According to r2SCAN, SnAg4Sc (space group F-43m, #216) has a volume of 19.6 Å³ per atom.

At the rVV10 level, a sheet of TaSe2 (two layers, parallel, Se over a deeper Se) shows a density of states within about 0.2 eV of the Fermi level of 0.598 states/eV per atom and a binding energy of the two layers of 0.469 J/m².

At the r2SCAN level, AgCuTh2AsPO2 (space group Pm, #6) (2/2 superlattice) shows a mean distance from As to its 4 nearest neighbours of 2.619 Å and a mean distance from P to its 4 nearest neighbours of 2.535 Å.

According to PBEsol, ordered AlAs0.5P0.5 (space group P-6m2, #187) (1/1 superlattice) has a volume of 16.9 Å³ per atom.

According to r2SCAN, LuY (space group P-3m1, #164) (2/2 superlattice) has a volume of 31.3 Å³ per atom.

At the LDA level, RhCaSiN (space group P4/nmm, #129) shows an energy of formation of -1.22 eV per atom.

At the r2SCAN+rVV10 level, PtMnS4 (space group C2/m, #12) shows a volume of 18.8 Å³ per atom.

At the MACE-MPA-0 (machine-learned potential) level, Sn8AuCuNi2 (space group P4/mmm, #123) (1/1 superlattice) shows a bulk modulus of 72 GPa.

According to PBEsol, Ca4Sr2SeTe5 (space group C2/m, #12) has a volume of 31.7 Å³ per atom.

At the r2SCAN level, NbTaBi2O8 (space group P-1, #2) (2/2 superlattice) shows an energy of formation of -2.38 eV per atom.

According to PET-OMAD-S (machine-learned potential), In3AuLa (space group I4mm, #107) has an elastic constant C44 of 14.10 GPa, a Poisson's ratio (Hill average) of 0.380, a longitudinal speed of sound in a polycrystal of 3.046 km/s, a transverse speed of sound in a polycrystal of 1.341 km/s and an elastic Debye temperature of 154.2 K.

According to PET-OMat-S (machine-learned potential), Al2InY (space group P4/mmm, #123) has a shear modulus (Hill average) of 39.57 GPa, a Young's modulus (Hill average) of 98.25 GPa, an elastic constant C11 of 105.2 GPa, an elastic constant C12 of 50.68 GPa, an elastic constant C13 of 33.84 GPa and an elastic constant C33 of 122.9 GPa.